crystal, space group, system, method, remark, result
Pd₆ZnHg, "P-6m2, #187", "neutral Zn antisite on the Pd site (site 1 of 2), 24-atom supercell", DFT-LDA, doubtful, electronic density of states near the Fermi level (within about 0.4 eV) 0.701 states/eV per atom
HfSiN₂O, "Cc, #9", -, MACE-MPA-0 (machine-learned potential), -, enthalpy of formation -1.89 eV per atom
Ru₃HgB, "Pm-3m, #221", -, AM05, -, electronic density of states near the Fermi level (within about 0.4 eV) 1.288 states/eV per atom; spin polarization near EF -5.10 %; maximum site-projected spin moment 0.180 Bohr magnetons
Ga₄SSe₃, "Cm, #8", -, PET-OMat-S+D3(BJ) (machine-learned potential), -, enthalpy of formation -0.59 eV per atom
CuNi₁₁Al₄, "Pm-3m, #221", -, DFT (PBE), -, enthalpy of formation -0.38 eV per atom
MgZn₃S₃Se, "R3m, #160", "neutral Mg antisite on the Zn site (next to 3 S and 1 Se), 32-atom supercell", DFT (PBEsol), -, mean outward NN displacement Δr around the defect 0.077 Å; max. displacement of host atoms 0.094 Å
matlockite-type BaFI, -, "S at the I position, 1/8 substitution", DFT (PBE), -, substitutional energy 2.16 eV
AlN (aluminum nitride), "F-43m, #216", "(110) surface plane, film thickness 9.3 Å", PET-OMat-S (machine-learned potential), -, surface energy σ 2.28 J/m²
1T-HfS2, P-3m1, "sheet, 3 layers", rev-vdW-DF2, -, CBM depth below vacuum 5.38 eV
BiSbTe₃, -, "neutral Te antisite on the Bi site in a sheet, 20-atom supercell", revPBE+D3(BJ), doubtful, workfunction 4.40 eV
CoFe, -, "(11-20)-oriented film, ~9 Å thick", DFT (PBE), "doubtful: a missing or small moment may come from starting with too little spin, or none", workfunction 4.48 eV
SiGe₅N₈, "Pm, #6", "Ce at the Ge position (site 3 of 5), x_Ce = 10%", r2SCANh, -, calculated largest gap near EF 2.591 eV; calculated electronic gap between occupied and empty levels 2.591 eV